Computed values

formula & case & functional & remark & result \\
\hline
a-SiO$_2$ surface covered with fluorine at 4.1 atoms/nm² & reaction F* + MoOCl4 → MoOFCl4* (bound by one of its O in the place of that F), surface cell area 1.45 nm², p = 10 Pa & transition-state theory on optB88-vdW//r2SCAN+rVV10 & r2SCAN+rVV10 missed its lab check on sticking probabilities; one patch of a glass that a learned potential made; the product can fall back, so it assumes a further step that takes 1 s; the slab has a lower form; with estimated vibrations & log10 of the net rate per site in s⁻¹ at 150 °C, for this reaction in the absence of competing ones -12.9; log10 of the net rate per site in s⁻¹ at 250 °C, for this reaction in the absence of competing ones -13.1; log10 of the net rate per site in s⁻¹ at 350 °C, for this reaction in the absence of competing ones -13.3; log10 of the net rate per site in s⁻¹ at 450 °C, for this reaction in the absence of competing ones -13.3 \\
bare C54-TiSi$_2$(001) slab & reaction Hf(NMe2)4 → C8H23HfN4* + H* (by C-H scission; Hf(NMe2)4 = tetrakis(dimethylamido)hafnium) at a full inhibitor layer of trimethoxy(propyl)silane (bound by Si(nPr)(OMe)3 → SiC5H13O2* + CH3O*; 1.3 per nm²), surface cell area 1.57 nm², p = 10 Pa & transition-state theory on optB88-vdW//r2SCAN+rVV10 & not checked against measurements; an unconfirmed saddle; the slab has a lower form; with estimated vibrations & Arrhenius activation energy E$_a$ with the adsorbed state as initial state, T = 250 °C 0.88 eV; log k (base 10, k in s⁻¹) for the surface reaction from the adsorbed state at 250 °C -0.4; log10 of the backward rate constant (s⁻¹) at 250 °C 12.0; log10 of the reaction probability at 250 °C -10.8 \\
a-HfO$_2$ (6.7 OH/nm²) & reaction [C3H7O]* + Hf(NMe2)4 → NMe2* + [C3H7O]Hf(NMe2)3 (Hf(NMe2)4 = tetrakis(dimethylamido)hafnium) at a full inhibitor layer of isopropanol (bound by iPrOH + OH* → C3H7O* + H2O; 5.0 per nm²), simulation cell cross-section 1.19 nm² & optB88-vdW//r2SCAN+rVV10 & not checked against measurements; from a constrained structure, not a true saddle; one patch of a glass that a learned potential made; the top may be a constrained point on the way into the layer & apparent activation energy relative to the separated reactants 1.53 eV \\
clean Co(0001) & reaction [C4H9O3P]H* + Ru(EtCp)2 → [C4H9O3P]Ru(EtCp)* + EtCpH (Ru(EtCp)2 = bis(ethylcyclopentadienyl)ruthenium) at a full inhibitor layer of butylphosphonic acid (bound by BuPO3H2 → PC4H10O3* + ½ H2; 5.4 per nm²), simulation cell cross-section 1.47 nm² & optB88-vdW//r2SCAN+rVV10 & not checked against measurements; from a constrained structure, not a true saddle & apparent activation energy relative to the separated reactants 7.32 eV; energy barrier with respect to the adsorbed state 7.98 eV \\